DFT results

Formula & Space group & System & Functional & Remark & Result \\
\hline
Au2 Sr3 & R3̄, #148 & r2SCAN-optimized geometry & LAK & - & ballistic conductance per area (across the (0001) plane) 0.258 ×10¹⁵ S/m²; ballistic conductance per area (across the (10-10) plane) 0.195 ×10¹⁵ S/m²; ballistic conductance per area (across the (11-20) plane) 0.196 ×10¹⁵ S/m²; ballistic conductance per area (across the (10-11) plane) 0.209 ×10¹⁵ S/m² \\
the reaction CCHCHCHCCHC* → CCHCCHCHCC* + H* on Ru(10-11) & - & - & rev-vdW-DF2 & - & C-H distance in the transition state (breaking bond) 1.69 Å; magnitude of the transition state's imaginary frequency (rigid slab) 889 cm-1; net Bader charge on the adsorbate in the transition state -1.59 e; zero-point correction to the forward barrier -0.16 eV \\
amorphous indium gallium zinc oxide with an atomic ratio of In:Ga:Zn = 2:1:2 & - & Zn atom (bonded to 4 O; 3.79 Å from the defect) at an O vacancy holding one H (charge -1; as H on metal; the missing O was bonded to 2 In and 2 Zn; nearest metals Zn at 2.0 Å, In at 2.1 Å, In at 2.3 Å, Zn at 2.4 Å and Ga at 2.7 Å) & DFT (r2SCAN) & such values missed their lab check; a learned potential made the glass; it may ionize in a larger cell; metals trap two of the electrons, and in HSE06 such forms are almost never as stable as charge +1 & quadrupole coupling C_Q of ⁶⁷Zn 14.7 MHz; field-gradient asymmetry η 0.45 \\
GaN(0001), with three Cl for every four top Ga atoms & - & one impact of a neutral 25 eV Ne atom, incidence: normal, impact parameters: 1.42 Å (Cl, 1.8 Å above origin) and 0.16 Å (Ga, 0.1 Å below origin), slab temperature: 0 K, depth origin: topmost host atom, positive downward & r²SCAN molecular dynamics & one trajectory, not a mean & gain in potential energy (at 0.8 fs) -0.01 eV; gain in potential energy (at 5 fs) 0.10 eV; gain in potential energy (at 9.3 fs) 0.99 eV; gain in potential energy (at 13.7 fs) 4.07 eV; gain in potential energy (at 18.5 fs) 5.46 eV; gain in potential energy (at 23.5 fs) 3.87 eV \\
gas-phase reaction AsCl2(NH2) → AsCl2 + NH2 & - & - & PBE0-D3(BJ) & not checked against measurements & bond dissociation enthalpy at 298 K 284.5 kJ/mol; reaction entropy at 298 K and 1 bar 154 J/(mol K) \\
magnesium-doped o-HfO₂ (Pbcn), dopant content 3.12% of cation sites, compensating oxygen-vacancy content 1.56% of oxygen sites & - & in-plane lattice fixed to the polar phase's (111) plane at +3% biaxial strain, most stable orientation of this phase, one Hf₃₁MgO₆₃ special quasirandom structure & r²SCAN+rVV10 & - & mean Bader charge of Mg 1.76 e; mean Bader charge of Hf 2.74 e; mean Bader charge of O -1.37 e \\
Al(CH3)3 adsorbed on Al-terminated θ-CuAl2(001) precovered with 2.2 dmap per nm² & - & 1.83 nm² cell, dmap: 1-dimethylamino-2-propoxide & RPBE//rev-vdW-DF2 & the same calculation in rev-vdW-DF2 missed its lab check on clean surfaces; the surface itself rearranges & adsorption energy (negative if bound) -0.21 eV \\
amorphous-phase InGaZnO₄ & - & O atom (bonded to 3 Ga and 1 Zn; 3.68 Å from the defect) at an O vacancy holding two H (charge 0; as two H on metals; the missing O was bonded to 2 In, 1 Ga and 1 Zn; nearest metals Ga at 2.1 Å, In at 2.2 Å, Zn at 2.3 Å, In at 2.5 Å and Zn at 3.2 Å) & HSE06 on r²SCAN geometries & such values missed their lab check; a learned potential made the glass & quadrupole coupling C_Q of ¹⁷O -3.27 MHz \\
B-doped layered hexagonal GaN (8.33% of cation sites, layers held flat) & - & in-plane lattice fixed to that of wurtzite (0001) at -2% biaxial strain, one Ga₄₄B₄N₄₈ special quasirandom structure & r²SCAN+rVV10 & not checked against measurements & energy relative to the wurtzite film 554.9 meV per formula unit \\
clean (110) surface of NiAl & - & surface Al atom (bonded to 6 Ni and 3 Al, and to Cl of the adsorbate; 0.1 Å above the adsorbate-free surface's top heavy atom; one of 4 alike) beside intact adsorbed SnCl4, adsorbate coverage of 1.08 per nm² & PBEsol ΔSCF on r²SCAN+rVV10 geometries & its lab check passed, but had no case like this; partly dissociated, with a bond stretched by over 18%; its calibration, in a metal, may not carry over; at best metastable, as a reacted form is lower & core-level Al 2p3/2 binding energy (from the Fermi level, calibrated to one measured line) 72.78 eV \\
gas-phase reaction MoCpEt(CO)3 → MoCpH(CO)3 + C2H4 & - & - & ωB97M(2)//PBE0-D3(BJ) & not checked against measurements & activation enthalpy at 298 K (one step) 205.7 kJ/mol \\
amorphous SiO2 with 4.1 OH per nm² & - & reaction [C2H3O2]* + Ru(tmm)(CO)3 → [C2H3O2]Ru(tmm)(CO)2* + CO (Ru(tmm)(CO)3 = tricarbonyl(trimethylenemethane)ruthenium) at a full inhibitor layer of acetic acid (bound by AcOH + OH* → C2H3O2* + H2O; 3.4 per nm²), 1.45 nm² cell, gas at 10 Pa & transition-state theory on ωB97M-V//r²SCAN+rVV10 & not checked against measurements; an unconfirmed saddle; one patch of a glass that a learned potential made; the slab has a lower form; with estimated vibrations & log10 of the net rate per site in s⁻¹, ignoring competing reactions (150 °C) -14.8; log10 of the net rate per site in s⁻¹, ignoring competing reactions (250 °C) -12.3; log10 of the net rate per site in s⁻¹, ignoring competing reactions (350 °C) -10.6 \\
gas-phase dissociation Rh(C4H6) → Rh + 1,3-C4H6 & - & ligand: butadiene & r²SCAN-D4//ωB97X-D3(BJ) & not checked against measurements; a ground state's spin is unsure; an atom's spin-orbit lowering may be too small & bond dissociation energy at 0 K 2.24 eV \\
Rh1 Sn1 Zr1 & P6̄2m, #189 & r2SCAN-optimized geometry & DFT-PBEsol & - & ballistic conductance per area (across the (0001) plane) 0.401 ×10¹⁵ S/m²; ballistic conductance per area (across the (10-10) plane) 0.0734 ×10¹⁵ S/m²; ballistic conductance per area (across the (11-20) plane) 0.0723 ×10¹⁵ S/m²; ballistic conductance per area (across the (10-11) plane) 0.348 ×10¹⁵ S/m² \\
reaction Ti(N(CH3)2)3(Cp)* → Ti(N(CH3)2)3* + (Cp)* on Al-terminated γ-TiAl(110) & - & - & rev-vdW-DF2 & this method missed its lab check; no saddle, and the path may rise further & energy of the proposed path's top above the adsorbed reactant 0.65 eV; energy of the proposed path's top relative to the gas-phase reactant -0.40 eV \\
Bi3 cluster adsorbed on clean AlN(101̄0) & - & most stable 3D or vertical isomer & r²SCAN+rVV10 & - & shortest Bi-Bi distance within the cluster 2.86 Å; shortest distance to a surface N atom 2.24 Å; net Bader charge on the cluster -0.16 e; net Hirshfeld spin moment on the cluster 0.8 μB; adhesion energy against the free cluster frozen in this shape (positive if bound) 3.21 eV \\
O vacancy in amorphous In–Zn–O with a cation ratio In:Zn of 1:1 & - & independent structural model 5 with 162 atoms & HSE06 + transition-state theory with r²SCAN prefactors & a learned potential made the glass; not checked against measurements; corrected for the glass's own relaxation & activation energy of the defect's diffusivity (charge +2, 100 to 400 °C) 1.15 eV; log10 of the diffusivity's Arrhenius prefactor in cm²/s (charge +2, 100 to 400 °C) -2.6 \\
gas-phase reaction ZrCl3(NHiPr) → ZrCl3(NH2) + propene & - & - & transition-state theory on ωB97M-V//PBE0-D3(BJ) & not checked against measurements & log10 of the high-pressure rate constant in s⁻¹ (200 °C) -17.7; log10 of the high-pressure rate constant in s⁻¹ (300 °C) -12.1; log10 of the high-pressure rate constant in s⁻¹ (400 °C) -8.2 \\
P2 adsorbed on Si-terminated t-WSi₂(112) & - & - & RPBE//rev-vdW-DF2 & the same calculation in rev-vdW-DF2 missed its lab check; the surface itself rearranges & formation energy (against PH3(g) and H2(g)) -1.30 eV \\
Si0.5Ge0.5(100)-(2×1), with one H on each dimer atom & - & etch step (*Ge)2Si(OH)2 + H2O(g) → (*Ge)Si(OH)3 + *GeH (H2O breaking the Si-Ge back bond; once the site has reacted with 1 H2O), at the Si that starts bonded to O at 1.64, O at 1.65, Ge at 2.38 and Ge at 2.39 Å, whose 2.38 Å bond breaks, 1.22 nm² cell & transition-state theory on HSE06-D3(BJ)//r²SCAN+rVV10 with a ωB97M-V cluster correction & r2SCAN+rVV10 missed its lab check on barriers; one random arrangement of the alloy & log10 of the rate of crossing the barrier in s⁻¹ (from the gas at 1 Torr, per free site, 25 °C) -11.1; log10 of the rate of crossing the barrier in s⁻¹ (from the gas at 1 Torr, per free site, 250 °C) -5.6; log10 of the rate of crossing the barrier in s⁻¹ (from the gas at 1 Torr, per free site, 600 °C) -2.6; log10 of the rate constant of crossing the barrier in s⁻¹ (from the adsorbed state, 25 °C) -7.1; log10 of the rate constant of crossing the barrier in s⁻¹ (from the adsorbed state, 250 °C) 1.0; log10 of the rate constant of crossing the barrier in s⁻¹ (from the adsorbed state, 600 °C) 5.3 \\
a (110) superlattice of perovskite SrTiO3 and BaZrO3 & - & 3 and 1 cation planes in turn, stress-free & DFT-PBEsol & not checked against measurements & energy relative to 0.75 perovskite SrTiO3 + 0.25 perovskite BaZrO3 112.7 meV per formula unit \\
Y-O bond breaking by H₂O₂(aq), without O-O scission, in Y₂O₃ modeled as an Y(OH)₂(H₂O)-OY(OH)₂(H₂O) cluster & - & with 3 extra explicit water molecules and 1 M etchant, route where the new group first attaches to the metal & ωB97M-V/SMD//B3LYP-D4 & this method missed its lab check; includes the metal's uptake of water; the metal may hold too few waters; forms with a further bridge, which can be much lower, were left out & electronic energy of the product complex relative to the separated reactants -118.4 kJ/mol \\
bixbyite In2O3 & Ia-3 & Zn on In's site, charge +1, spin 1, on the In site with 6 O at a mean 2.19 Å, about C2 symmetry, nucleus: O with 4 In at 2.14 to 2.29 Å, 2.66 Å from the atom with the most spin, mean of 2 alike & hybrid DFT (HSE06) & a lower, rearranged state exists & principal ¹⁷O hyperfine value (smallest in size) 1.71 MHz; principal ¹⁷O hyperfine value (middle in size) 1.90 MHz; principal ¹⁷O hyperfine value (largest in size) -23.5 MHz; core-polarization part of the isotropic ¹⁷O hyperfine coupling 7.28 MHz \\
gas-phase dissociative ionization e⁻ + RuCp(dmpd) → Ru(dmpd) + Cp⁺ + 2 e⁻ & - & dmpd: 2,4-dimethylpentadienyl & B2GP-PLYP-D3(BJ)//ωB97X-D3(BJ) & not checked against measurements & thermochemical threshold energy at 0 K 13.92 eV \\